DFT results

- gaseous IrMeF2⁺, quartet, cation of: difluoro(methyl)iridium: ωB97X-D3(BJ) Ir-C distance 2.054 Å, Ir-F distance (center to ligand) 1.813 Å, smallest C-Ir-F angle 93 degrees, largest C-Ir-F angle 96 degrees, F-Ir-F angle 171 degrees
- gas-phase silylation IrCp(CO)2 + SiH4 → Ir(SiH3)(CO)2 + CpH: ωB97X-D3(BJ) Ir-C distance (reacting bond in the first reactant) 2.24 Å, Ir-C Mayer bond order (reacting bond in the first reactant) 1.81, Hirshfeld charge on the Ir in the first reactant 0.04 e, H-Si distance (reacting bond in the second reactant) 1.48 Å, H-Si Mayer bond order (reacting bond in the second reactant) 0.96
- gaseous Ir(CO)(PF3)⁻, singlet, anion of: carbonyl(trifluorophosphine)iridium: ωB97X-D3(BJ) Ir-C distance 1.829 Å, Ir-P distance 2.089 Å, C-Ir-P angle 124 degrees
- the transition state of the gas-phase silylation Ir(MeCp)(cod) + SiH4 → Ir(SiH3)(cod) + MeCpH, singlet path, step 1 of 2; MeCpH: 1-methylcyclopentadiene, cod: 1,5-cyclooctadiene: ωB97X-D3(BJ) Ir-C distance (bond that the reaction breaks) 2.18 Å, Ir-C Mayer bond order (bond that the reaction breaks) 1.59, H-Si distance (bond that the reaction breaks) 1.50 Å, H-Si Mayer bond order (bond that the reaction breaks) 0.82, Ir-Si distance (bond that the reaction forms) 2.98 Å, Ir-Si Mayer bond order (bond that the reaction forms) 0.19
- gaseous IrMeCl, name: chloro(methyl)iridium: ωB97X-D3(BJ) (remark: a ground state's spin is unsure) Ir-C distance 1.945 Å, Ir-Cl distance 2.196 Å, C-Ir-Cl angle 126 degrees
- intermediate of the gas-phase silylation Ir(EtCp)(cod) + SiH4 → Ir(SiH3)(cod) + EtCpH, singlet, whose only reacting bonds are the old Ir-C and the new Ir-Si; EtCpH: 1-ethylcyclopentadiene, cod: 1,5-cyclooctadiene: ωB97X-D3(BJ) Ir-C distance (bond that the reaction breaks) 2.18 Å, Ir-C Mayer bond order (bond that the reaction breaks) 1.13, H-Si distance (bond that the reaction breaks) 2.37 Å, H-Si Mayer bond order (bond that the reaction breaks) 0.12, Ir-Si distance (bond that the reaction forms) 2.32 Å, Ir-Si Mayer bond order (bond that the reaction forms) 1.01
- reactant complex of the gas-phase ligand exchange Ir(C2H4)2Cp + AlCl3 → Ir(C2H4)2Cl + AlCpCl2, in the singlet electronic state: ωB97X-D3(BJ) Ir-C distance (bond that the reaction breaks) 2.20 Å, Ir-C Mayer bond order (bond that the reaction breaks) 2.15, Al-Cl distance (bond that the reaction breaks) 2.16 Å, Al-Cl Mayer bond order (bond that the reaction breaks) 1.03, Ir-Cl distance (bond that the reaction forms) 3.76 Å, Ir-Cl Mayer bond order (bond that the reaction forms) 0.02
- gaseous Ir(CO)4: PBE0-D3(BJ) Ir-C distance (centre to ligand) 1.915 Å, intrinsic atomic orbital charge on the central Ir 0.58 e, Bader charge on the central Ir 0.58 e
- gas-phase protonolysis TS for Ir(CH₂CHCH₂)(CO)₃ + HI → IrI(CO)₃ + CH₃CHCH₂, reaction path with spin multiplicity 1: ωB97X-D3(BJ) Ir-C distance (breaking bond) 2.20 Å, Ir-C Mayer bond order (breaking bond) 0.75, H-I distance (breaking bond) 1.71 Å, H-I Mayer bond order (breaking bond) 0.73, Ir-I distance (forming bond) 2.79 Å, Ir-I Mayer bond order (forming bond) 0.35
- intermediate of the gas-phase ligand exchange Ir(EtCp)(chd) + AlCl3 → Ir(chd)Cl + Al(EtCp)Cl2, singlet, with both the old and the new bonds; chd: 1,3-cyclohexadiene: ωB97X-D3(BJ) Ir-C distance (bond that the reaction breaks) 2.31 Å, Ir-C Mayer bond order (bond that the reaction breaks) 0.86, Al-Cl distance (bond that the reaction breaks) 2.20 Å, Al-Cl Mayer bond order (bond that the reaction breaks) 0.86, Ir-Cl distance (bond that the reaction forms) 2.51 Å, Ir-Cl Mayer bond order (bond that the reaction forms) 0.34
- gas-phase protolysis Ir(MeCp)(cod) + HCl → Ir(cod)Cl + MeCpH, MeCpH: 1-methylcyclopentadiene, cod: 1,5-cyclooctadiene: ωB97X-D3(BJ) Ir-C distance (reacting bond in the first reactant) 2.20 Å, Ir-C Mayer bond order (reacting bond in the first reactant) 1.95, Hirshfeld charge on the Ir in the first reactant 0.19 e, H-Cl distance (reacting bond in the second reactant) 1.28 Å, H-Cl Mayer bond order (reacting bond in the second reactant) 0.99
- the product complex of the gas-phase silylation Ir(MeCp)(cod) + SiH4 → Ir(SiH3)(cod) + MeCpH, singlet; MeCpH: 1-methylcyclopentadiene, cod: 1,5-cyclooctadiene: ωB97X-D3(BJ) Ir-C distance (bond that the reaction breaks) 2.17 Å, Ir-C Mayer bond order (bond that the reaction breaks) 2.14, H-Si distance (bond that the reaction breaks) 2.61 Å, H-Si Mayer bond order (bond that the reaction breaks) 0.00, Ir-Si distance (bond that the reaction forms) 2.38 Å, Ir-Si Mayer bond order (bond that the reaction forms) 0.85
- the transition state of the gas-phase protolysis Ir(EtCp)(chd) + HI → Ir(chd)I + EtCpH, singlet path; EtCpH: 1-ethylcyclopentadiene, chd: 1,3-cyclohexadiene: ωB97X-D3(BJ) Ir-C distance (breaking bond) 2.20 Å, Ir-C Mayer bond order (breaking bond) 1.79, H-I distance (breaking bond) 2.52 Å, H-I Mayer bond order (breaking bond) 0.19, Ir-I distance (forming bond) 3.92 Å, Ir-I Mayer bond order (forming bond) 0.12
- reactant complex of the gas-phase protolysis Ir(MeCp)(cod) + HI → Ir(cod)I + MeCpH, singlet; MeCpH: 1-methylcyclopentadiene, cod: 1,5-cyclooctadiene: ωB97X-D3(BJ) Ir-C distance (bond that the reaction breaks) 2.20 Å, Ir-C Mayer bond order (bond that the reaction breaks) 1.95, H-I distance (bond that the reaction breaks) 1.64 Å, H-I Mayer bond order (bond that the reaction breaks) 0.86, Ir-I distance (bond that the reaction forms) 4.12 Å, Ir-I Mayer bond order (bond that the reaction forms) 0.04
- gaseous IrMeF2, name: difluoro(methyl)iridium: ωB97X-D3(BJ) Ir-C distance 2.013 Å, Ir-F distance (center to ligand) 1.848 Å, smallest C-Ir-F angle 94 degrees, largest C-Ir-F angle 96 degrees, F-Ir-F angle 169 degrees